[r2SCAN] monoclinic VMn₂ (C2/m) (remark: doubtful): ⟨d⟩ from the Mn site to its 8 NNs = 2.656 Å
[AM05] tetragonal Sr₂Ag₂SeTeF₂ (P4mm): lowest optical-branch frequency at the BZ center (negative for an imaginary mode) = 60.75 cm-1
[r2SCAN] triclinic Ba₄Y₃BiO₁₀ (P1): G_Hill = 19.14 GPa, VRH Young's modulus = 50.60 GPa, ν_H = 0.322, polycrystalline longitudinal elastic wave velocity v_l = 3.695 km s⁻¹, polycrystalline transverse sound velocity = 1.893 km s⁻¹
[PBEsol] hexagonal ordered RbCd₀.₅Hg₀.₅Sb (P-6m2): lowest optical-branch frequency at the BZ center (negative for an imaginary mode) = 24.08 cm-1
[r2SCAN] tetragonal Ag₈Al (I4/mmm), biaxial ε_∥ = -1.5%, (110) plane: lowest optical-branch frequency at the BZ center (negative for an imaginary mode) = 82.45 cm-1
[PBEsol] LaPdGaSn (R3m): lowest optical-branch frequency at the BZ center (negative for an imaginary mode) = 92.74 cm-1, phonon-limited basal-plane resistivity at 300 K = 28.47 uOhm cm, phonon resistivity ρ_ph parallel to c at T = 300 K = 44.08 uOhm cm, total EPC strength λ = 0.438, average distance an electron travels between collisions at 300 K = 5.536 nm
[r2SCAN] rhombohedral Sc₂YAl₂N₅ (R3m): lowest optical-branch frequency at the BZ center (negative for an imaginary mode) = 113.2 cm-1
[r2SCAN] tetragonal PdCu₂ (I4/mmm): product of resistivity and electron mean free path in the ab plane = 10.77 10⁻¹⁶ Ω m², product of resistivity and electron mean free path along the c direction = 8.913 10⁻¹⁶ Ω m²